First-principles data

TiN(111), with a full layer of O in the places of the next N, and H on one O in three versus methylated amorphous SiO2 (a model of SiOCH), with 2.8 Si-CH3 and 1.4 OH per nm², initial uptake of bis(ethylcyclopentadienyl)ruthenium with no inhibitor, precursor at 10 Pa by transition-state theory on r2SCAN+rVV10 (no better than guessing on published processes) (remark: this method missed its lab check on sticking probabilities; first steps on ideal surfaces, not a film's selectivity; one patch of a glass that a learned potential made; the slab may have a lower form; this approach missed its lab check on selectivity; uptake on SiOCH may be too high; uptake on oxidised TiN is rough) → log10(rate on oxidised TiN / rate on SiOCH) at 250 °C 4.3, log10(rate on oxidised TiN / rate on SiOCH) at 350 °C 2.8